DFT results

| Formula | Symmetry | Functional | Spectral reflectance R(λ) at 450 nm [%] | Spectral reflectance R(λ) at 550 nm [%] | Spectral reflectance R(λ) at 633 nm [%] | Spectral reflectance R(λ) at 650 nm [%] |
|---|---|---|---|---|---|---|
| SrIn$_2$Sn$_6$ | Cmmm, no. 65 | r2SCAN | 77 | 79 | 78 | 78 |